| crystal | symmetry | theory | result |
|---|---|---|---|
| PbGe$_{7}$ | No. 115 | MACE-MPA-0 (machine-learned potential) | Hill shear modulus 27.25 GPa; Young's modulus (Voigt–Reuss–Hill average) 70.66 GPa; elastic modulus C$_{11}$ 103.7 GPa; elastic modulus C$_{12}$ 26.71 GPa; elastic modulus C$_{13}$ 44.72 GPa; elastic modulus C$_{33}$ 81.23 GPa |
| NaPdO6Br | P312 | SevenNet-0+D3(BJ) (machine-learned potential) | Hill shear modulus 24.60 GPa; Young's modulus (Voigt–Reuss–Hill average) 63.31 GPa; elastic modulus C$_{11}$ 153.6 GPa; elastic modulus C$_{12}$ 80.82 GPa; elastic modulus C$_{13}$ 14.17 GPa; elastic modulus C$_{33}$ 41.70 GPa |
| Bi$_{2}$GaInMg$_{4}$N$_{8}$ | No. 6 | MACE-MPA-0 (machine-learned potential) | Hill shear modulus 46.72 GPa; Young's modulus (Voigt–Reuss–Hill average) 122.4 GPa; polycrystalline Poisson's ratio ν (Hill average) 0.310; longitudinal acoustic velocity (polycrystalline average) 5.450 km/s; transverse wave speed c$_{T}$ in a polycrystalline solid 2.859 km/s; θ$_{D}$^el 388.3 K |
| RuLa$_{2}$Se | No. 166 | MACE-MPA-0 (machine-learned potential) | Hill shear modulus 14.60 GPa; Young's modulus (Voigt–Reuss–Hill average) 40.63 GPa; elastic modulus C$_{11}$ 79.32 GPa; elastic modulus C$_{12}$ 50.46 GPa; elastic modulus C$_{13}$ 48.92 GPa; elastic modulus C$_{33}$ 109.0 GPa |